First-principles data

Compound	Symmetry	Functional	Magnetic moment [μB per atom]
Zn2GeS4	I-42m	r²SCAN	0.00